DFT results

compound; system; functional; remark; result
a-InGaZnO4 at a low density of 4.75 g/cm³; "O atom (of a hydroxyl; neighbours Zn at 2.11 Å (which has 3 O), In at 2.16 Å (5 O), Ga at 2.28 Å (5 O); H at 0.965 Å; 0.97 Å from the defect) at interstitial H (charge -1; as a hydroxyl; nearest metals Zn at 2.6 Å, In at 2.7 Å, Ga at 2.7 Å, Zn at 2.8 Å and Ga at 2.9 Å)"; LAK ΔSCF on r2SCAN geometries; "a learned potential made the glass; metals trap two of the electrons, and in HSE06 such forms are almost never as stable as charge +1; includes a lasting rearrangement of the glass; without the cell's charged background, about 0.2 eV higher per unit of positive charge"; ΔEB(O 1s) with respect to the pristine-film O average 1.42 eV
non-crystalline SiO2 carrying 4.1 Si-CH3 terminations per nm² of surface; "O atom (in O2; bonded to O, and to Si of the surface) of reacted O3 (split into CH3O (with CH3 from the slab, with no bond to the surface) and O2 (on C and Si)), surface coverage 0.69 nm⁻²"; HSE06 ΔSCF on r2SCAN+rVV10 geometries; "not checked against measurements; one small patch, and a learned potential made the glass; other products may be lower"; O 1s binding energy minus that of O bonded to O in gaseous O3 -3.57 eV
non-crystalline In–Ga–Zn oxide with [In]:[Ga]:[Zn] = 2:1:1; "O atom (neighbours Ga at 1.87 Å (which has 4 O), Ga at 1.99 Å (4 O), Zn at 2.06 Å (4 O), Zn at 2.12 Å (4 O); 2.55 Å from the defect) at an O vacancy holding one H (charge +1; as H on metal; the missing O was bonded to 2 In, 1 Ga and 1 Zn; nearest metals In at 2.1 Å, Zn at 2.2 Å, In at 2.2 Å, Ga at 2.5 Å and Zn at 3.0 Å)"; r2SCAN ΔSCF; "not checked against measurements; a learned potential made the glass; without the cell's charged background, about 0.2 eV higher per unit of positive charge"; ΔEB(O 1s) with respect to the pristine-film O average 0.87 eV
hafnon (HfSiO4); pair made of an interstitial H atom and a Hf vacancy, charge -3, atom: O with 1 Si at 1.59 Å and 1 Hf at 2.06 Å, 2.2 Å from the defect; PBEsol ΔSCF on r2SCAN geometries; such values missed their lab check; ΔEB(O 1s) relative to the perfect crystal -2.09 eV